Simulation summary

LAK on r2SCAN geometries gives an O atom (of a hydroxyl; neighbours In at 2.17 Å (which has 4 O), In at 2.19 Å (6 O); H at 0.975 Å; 0.97 Å from the defect) at interstitial H (charge -1; as a hydroxyl; nearest metals In at 2.5 Å, In at 2.6 Å, In at 2.7 Å, In at 2.9 Å and In at 3.0 Å) in amorphous In2O3 (a-In2O3) (remark: such values missed their lab check; a learned potential made the glass; it may ionize in a larger cell; metals trap two of the electrons, and in HSE06 such forms are almost never as stable as charge +1) a nuclear quadrupole coupling constant C_Q of ¹⁷O of -6.08 MHz and a η (EFG) of 0.21. HSE06 on r2SCAN geometries predicts that an O atom (bonded to 3 In and 1 Ga; to 3 In without the defect; 3.63 Å from the defect) at two interstitial H from a split H2 (charge 0; as one H on metal and a hydroxyl; the metals nearest to either H are In at 1.8 Å, Ga at 2.6 Å, In at 2.7 Å, In at 2.7 Å and In at 2.8 Å) in amorphous In-Ga oxide (In:Ga = 2:1) (remark: such values missed their lab check; a learned potential made the glass) has a nuclear quadrupole coupling constant C_Q of ¹⁷O of 3.27 MHz. r2SCAN gives an O atom (bonded to 3 In and 1 Ga; 2.41 Å from the defect) at an O vacancy (charge +2; the missing O was bonded to 2 In, 1 Ga and 1 Zn; nearest metals In at 2.1 Å, Ga at 2.2 Å, In at 2.3 Å, Zn at 2.6 Å and In at 3.2 Å) in amorphous In-Ga-Zn oxide (In:Ga:Zn = 2:3:1) (remark: such values missed their lab check; a learned potential made the glass) a nuclear quadrupole coupling constant C_Q of ¹⁷O of -2.74 MHz and a η (EFG) of 0.62. LAK on r2SCAN geometries gives an O atom (bonded to 1 In and 3 Zn; 3.05 Å from the defect) at interstitial H (charge +1; as a hydroxyl; nearest metals In at 2.4 Å, Zn at 2.4 Å, Zn at 2.5 Å, Zn at 2.6 Å and Zn at 2.7 Å) in amorphous InGaZnO_x (In/Ga/Zn molar ratio 2/1/3) (remark: such values missed their lab check; a learned potential made the glass; the sign means little, as η is near 1) a nuclear quadrupole coupling constant C_Q of ¹⁷O of -2.09 MHz. r2SCAN predicts that an O atom (bonded to 2 In and 1 Ga; 3.40 Å from the defect) at an O vacancy holding one H (charge +1; as H on metal; the missing O was bonded to 2 Ga and 1 Zn; nearest metals Ga at 1.9 Å, Ga at 1.9 Å, Zn at 2.3 Å, Zn at 3.6 Å and Zn at 3.7 Å) in amorphous InGaZnO_x (In/Ga/Zn molar ratio 1/4/1) (remark: such values missed their lab check; a learned potential made the glass) has a nuclear quadrupole coupling constant C_Q of ¹⁷O of 5.21 MHz and a η (EFG) of 0.48. LAK on r2SCAN geometries predicts that an O atom (bonded to 2 In and 1 Ga at 1.82 to 2.12 Å) in amorphous In-Ga oxide (In:Ga = 1:2) (defect-free, quenched sample 6) (remark: such values missed their lab check; a learned potential made the glass) has a nuclear quadrupole coupling constant C_Q of ¹⁷O of 4.64 MHz. LAK on r2SCAN geometries gives an O atom (bonded to 3 In and 1 Zn; 3.52 Å from the defect) at interstitial H (charge -1; as a hydroxyl; nearest metals In at 2.3 Å, Zn at 2.5 Å, In at 2.5 Å, In at 2.7 Å and Zn at 3.0 Å) in amorphous InGaZnO_x (In/Ga/Zn molar ratio 5/1/3) (remark: such values missed their lab check; a learned potential made the glass; metals trap two of the electrons, and in HSE06 such forms are almost never as stable as charge +1; includes a lasting rearrangement of the glass) a nuclear quadrupole coupling constant C_Q of ¹⁷O of -2.33 MHz. r2SCAN gives an O atom (bonded to 2 Ga and 2 Zn; 3.61 Å from the defect) at an O vacancy holding two H (charge +2; as one H on metal and a hydroxyl; the missing O was bonded to 1 Ga and 3 Zn; nearest metals Ga at 1.7 Å, Zn at 2.3 Å, Zn at 2.8 Å, Zn at 3.0 Å and Zn at 3.4 Å) in non-crystalline Ga-Zn oxide of metal composition Ga:Zn = 1:2 (remark: such values missed their lab check; a learned potential made the glass) a nuclear quadrupole coupling constant C_Q of ¹⁷O of 1.51 MHz and a η (EFG) of 0.20. LAK on r2SCAN geometries gives an O atom (bonded to 1 Ga and 3 Zn at 1.91 to 2.08 Å) in non-crystalline Ga-Zn oxide of metal composition Ga:Zn = 1:1 (pristine structure from quench run 7) (remark: such values missed their lab check; a learned potential made the glass) a nuclear quadrupole coupling constant C_Q of ¹⁷O of 1.57 MHz. r2SCAN with semicore states gives an O atom (bonded to 3 Ga at 1.86 to 2.20 Å) in non-crystalline In-Ga oxide of metal composition In:Ga = 1:5 (pristine structure from quench run 8) (remark: such values missed their lab check; a learned potential made the glass) a nuclear quadrupole coupling constant C_Q of ¹⁷O of 3.27 MHz. LAK on r2SCAN geometries gives an O atom (bonded to 1 In, 1 Ga and 2 Zn; 2.83 Å from the defect) at an O vacancy with one H 3.6 Å away (charge -1; as H on metal; the missing O was bonded to 3 In and 1 Ga; the metals nearest to the vacant site are Zn at 1.5 Å, Ga at 1.6 Å, In at 2.5 Å, Zn at 2.8 Å and Zn at 3.5 Å) in amorphous InGaZnO_x (In/Ga/Zn molar ratio 3/1/2) (remark: such values missed their lab check; a learned potential made the glass; it may ionize in a larger cell; metals trap two of the electrons, and in HSE06 such forms are almost never as stable as charge +1) a nuclear quadrupole coupling constant C_Q of ¹⁷O of -2.05 MHz. r2SCAN with semicore states predicts that an O atom (bonded to 1 In and 2 Zn at 1.84 to 2.09 Å) in amorphous InGaZnO_x (In/Ga/Zn molar ratio 3/1/1) (pristine structure from quench run 5) (remark: such values missed their lab check; a learned potential made the glass) has a nuclear quadrupole coupling constant C_Q of ¹⁷O of 4.21 MHz. r2SCAN predicts that an O atom (bonded to 1 In, 1 Ga and 1 Zn; 3.30 Å from the defect) at an O vacancy with one H 2.1 Å away (charge -1; as H on metal; the missing O was bonded to 2 In, 1 Ga and 1 Zn; the metals nearest to the vacant site are In at 1.3 Å, In at 2.1 Å, Ga at 2.3 Å, Zn at 2.7 Å and Ga at 3.4 Å) in amorphous InGaZnO4 (cooled at 3 K/ps) (remark: such values missed their lab check; a learned potential made the glass; metals trap two of the electrons, and in HSE06 such forms are almost never as stable as charge +1) has a nuclear quadrupole coupling constant C_Q of ¹⁷O of 4.40 MHz and a η (EFG) of 0.22. r2SCAN predicts that an O atom (bonded to 3 In and 1 Zn; 3.84 Å from the defect) at interstitial H (charge -1; as H on metal; nearest metals In at 1.8 Å, In at 1.9 Å, In at 2.1 Å, Zn at 3.1 Å and In at 3.4 Å) in non-crystalline In-Zn oxide of metal composition In:Zn = 5:1 (remark: such values missed their lab check; a learned potential made the glass; the structure isn't a minimum in HSE06; usually not the lowest form at this charge; the sign means little, as η is near 1) has a nuclear quadrupole coupling constant C_Q of ¹⁷O of -1.89 MHz and a η (EFG) of 0.91. LAK on r2SCAN geometries predicts that an O atom (bonded to 4 In; 2.76 Å from the defect) at an O vacancy with one H 2.4 Å away (charge -1; as H on metal; the missing O was bonded to 1 In and 2 Zn; the metals nearest to the vacant site are Zn at 1.5 Å, Zn at 1.6 Å, In at 2.4 Å, Zn at 2.8 Å and Zn at 2.9 Å) in amorphous InGaZnO_x (In/Ga/Zn molar ratio 5/1/6) (remark: such values missed their lab check; a learned potential made the glass; it may ionize in a larger cell; metals trap two of the electrons, and in HSE06 such forms are almost never as stable as charge +1) has a nuclear quadrupole coupling constant C_Q of ¹⁷O of -1.58 MHz. HSE06 on r2SCAN geometries gives an O atom (bonded to 3 Ga; 2.76 Å from the defect) at an O vacancy with one H 2.8 Å away (charge -1; as H on metal; the missing O was bonded to 3 Ga; the metals nearest to the vacant site are Ga at 1.5 Å, Ga at 1.6 Å, Ga at 2.3 Å, Ga at 2.9 Å and Ga at 3.1 Å) in non-crystalline Ga-Zn oxide of metal composition Ga:Zn = 5:1 (remark: such values missed their lab check; a learned potential made the glass; metals trap two of the electrons) a nuclear quadrupole coupling constant C_Q of ¹⁷O of 6.29 MHz. LAK on r2SCAN geometries predicts that an O atom (bonded to 2 In and 1 Ga at 1.85 to 2.13 Å) in amorphous InGaZnO_x (In/Ga/Zn molar ratio 4/1/1) (pristine structure from quench run 7) (remark: such values missed their lab check; a learned potential made the glass) has a nuclear quadrupole coupling constant C_Q of ¹⁷O of 4.71 MHz. LAK on r2SCAN geometries gives an O atom (bonded to 2 Ga and 1 Zn at 1.86 to 1.99 Å) in amorphous InGaZnO_x (In/Ga/Zn molar ratio 1/3/2) (pristine structure from quench run 6) (remark: such values missed their lab check; a learned potential made the glass) a nuclear quadrupole coupling constant C_Q of ¹⁷O of 4.54 MHz. LAK on r2SCAN geometries predicts that an O atom (bonded to 1 In, 1 Ga and 2 Zn; 3.77 Å from the defect) at interstitial H (charge -1; as a hydroxyl; nearest metals Zn at 2.5 Å, In at 2.6 Å, Zn at 2.9 Å, In at 2.9 Å and Zn at 3.4 Å) in amorphous InGaZnO_x (In/Ga/Zn molar ratio 1/1/4) (remark: such values missed their lab check; a learned potential made the glass; metals trap two of the electrons, and in HSE06 such forms are almost never as stable as charge +1; includes a lasting rearrangement of the glass) has a nuclear quadrupole coupling constant C_Q of ¹⁷O of -2.06 MHz. LAK on r2SCAN geometries gives an O atom (bonded to 1 In and 3 Zn at 1.92 to 2.17 Å) in non-crystalline In-Zn oxide of metal composition In:Zn = 1:5 (pristine structure from quench run 3) (remark: such values missed their lab check; a learned potential made the glass) a nuclear quadrupole coupling constant C_Q of ¹⁷O of 2.51 MHz. LAK on r2SCAN geometries predicts that an O atom (bonded to 4 Zn; 3.39 Å from the defect) at an O vacancy holding one H (charge -1; as H on metal; the missing O was bonded to 4 Zn; nearest metals Zn at 1.9 Å, Zn at 2.0 Å, Zn at 2.1 Å, Zn at 2.2 Å and Zn at 3.4 Å) in non-crystalline Ga-Zn oxide of metal composition Ga:Zn = 1:5 (remark: such values missed their lab check; a learned potential made the glass; it may ionize in a larger cell; metals trap two of the electrons, and in HSE06 such forms are almost never as stable as charge +1; the sign means little, as η is near 1) has a nuclear quadrupole coupling constant C_Q of ¹⁷O of -2.10 MHz. HSE06 on r2SCAN geometries predicts that an O atom (bonded to 3 In; 3.62 Å from the defect) at an O vacancy (charge +2; the missing O was bonded to 3 In; nearest metals In at 1.9 Å, In at 2.2 Å, In at 2.5 Å, In at 3.0 Å and In at 3.2 Å) in amorphous In-Zn oxide (In:Zn = 2:1) (remark: such values missed their lab check; a learned potential made the glass) has a nuclear quadrupole coupling constant C_Q of ¹⁷O of 5.67 MHz. LAK on r2SCAN geometries predicts that an O atom (bonded to 1 In and 2 Ga; 2.58 Å from the defect) at interstitial H (charge -1; as H on metal; nearest metals In at 1.8 Å, In at 1.9 Å, Ga at 2.9 Å, Ga at 3.0 Å and Ga at 3.1 Å) in amorphous InGaZnO_x (In/Ga/Zn molar ratio 3/2/1) (remark: such values missed their lab check; a learned potential made the glass; usually not the lowest form at this charge; includes a lasting rearrangement of the glass) has a nuclear quadrupole coupling constant C_Q of ¹⁷O of 5.76 MHz. r2SCAN gives an O atom (bonded to 2 Ga; to 3 Ga without the defect; 1.61 Å from the defect) at interstitial H (charge -1; as a hydroxyl; nearest metals Ga at 2.4 Å, Ga at 2.5 Å, Ga at 2.7 Å, Ga at 3.3 Å and Ga at 3.3 Å) in amorphous Ga2O3 (remark: such values missed their lab check; a learned potential made the glass; metals trap two of the electrons; includes a lasting rearrangement of the glass) a nuclear quadrupole coupling constant C_Q of ¹⁷O of 4.81 MHz and a η (EFG) of 0.84. r2SCAN with semicore states gives an O atom (bonded to 1 In, 1 Ga and 2 Zn at 1.86 to 2.17 Å) in amorphous InGaZnO_x (In/Ga/Zn molar ratio 1/3/6) (pristine structure from quench run 6) (remark: such values missed their lab check; a learned potential made the glass) a nuclear quadrupole coupling constant C_Q of ¹⁷O of 1.43 MHz. LAK on r2SCAN geometries predicts that an O atom (bonded to 2 In and 1 Ga at 1.84 to 2.14 Å) in non-crystalline In-Ga oxide of metal composition In:Ga = 1:1 (pristine structure from quench run 7) (remark: such values missed their lab check; a learned potential made the glass) has a nuclear quadrupole coupling constant C_Q of ¹⁷O of 4.83 MHz. LAK on r2SCAN geometries predicts that an O atom (bonded to 1 Ga and 2 Zn; 3.19 Å from the defect) at an O vacancy holding one H (charge -1; as H on metal; the missing O was bonded to 2 Ga and 1 Zn; nearest metals Ga at 1.8 Å, Ga at 1.9 Å, Ga at 3.1 Å, Ga at 3.1 Å and Zn at 3.3 Å) in non-crystalline Ga-Zn oxide of metal composition Ga:Zn = 2:1 (remark: such values missed their lab check; a learned potential made the glass; metals trap two of the electrons; the sign means little, as η is near 1) has a nuclear quadrupole coupling constant C_Q of ¹⁷O of -3.64 MHz. HSE06 on r2SCAN geometries gives an O atom (bonded to 1 In and 3 Zn; 3.28 Å from the defect) at interstitial H (charge -1; as H on metal; nearest metals Zn at 1.7 Å, Zn at 1.7 Å, Zn at 2.1 Å, In at 3.4 Å and Zn at 3.5 Å) in non-crystalline In-Zn oxide of metal composition In:Zn = 1:1 (remark: such values missed their lab check; a learned potential made the glass; usually not the lowest form at this charge; includes a lasting rearrangement of the glass) a nuclear quadrupole coupling constant C_Q of ¹⁷O of 3.05 MHz. LAK on r2SCAN geometries predicts that an O atom (bonded to 2 In and 2 Zn at 2.04 to 2.22 Å) in amorphous In-Ga-Zn oxide (In:Ga:Zn = 1:2:1) (defect-free, quenched sample 6) (remark: such values missed their lab check; a learned potential made the glass; the sign means little, as η is near 1) has a nuclear quadrupole coupling constant C_Q of ¹⁷O of 1.84 MHz. r2SCAN predicts that an O atom (bonded to 3 In; 2.63 Å from the defect) at an O vacancy with one H 2.1 Å away (charge -1; as H on metal; the missing O was bonded to 3 In and 1 Zn; the metals nearest to the vacant site are Zn at 1.7 Å, In at 1.7 Å, In at 2.1 Å, In at 2.6 Å and Zn at 3.6 Å) in amorphous InGaZnO_x (In/Ga/Zn molar ratio 2/1/2) (remark: such values missed their lab check; a learned potential made the glass; it may ionize in a larger cell; metals trap two of the electrons, and in HSE06 such forms are almost never as stable as charge +1) has a nuclear quadrupole coupling constant C_Q of ¹⁷O of 3.50 MHz and a η (EFG) of 0.42. HSE06 on r2SCAN geometries predicts that an O atom (bonded to 4 In; 2.79 Å from the defect) at an O vacancy with one H 2.6 Å away (charge -1; as H on metal; the missing O was bonded to 2 In and 2 Zn; the metals nearest to the vacant site are Zn at 1.6 Å, In at 1.9 Å, In at 2.1 Å, Zn at 2.5 Å and Zn at 3.5 Å) in amorphous In-Ga-Zn oxide (In:Ga:Zn = 2:1:1) (remark: such values missed their lab check; a learned potential made the glass; metals trap two of the electrons, and in HSE06 such forms are almost never as stable as charge +1) has a nuclear quadrupole coupling constant C_Q of ¹⁷O of 2.34 MHz. r2SCAN gives an O atom (bonded to 3 Zn; 2.81 Å from the defect) at an O vacancy with two H 4.1 and 4.2 Å away (charge 0; as two H on metals; the missing O was bonded to 4 In; the metals nearest to the vacant site are In at 2.3 Å, In at 2.6 Å, In at 2.6 Å, In at 2.8 Å and Zn at 3.0 Å) in non-crystalline In-Zn oxide of metal composition In:Zn = 1:2 (remark: such values missed their lab check; a learned potential made the glass) a nuclear quadrupole coupling constant C_Q of ¹⁷O of 3.60 MHz and a η (EFG) of 0.04.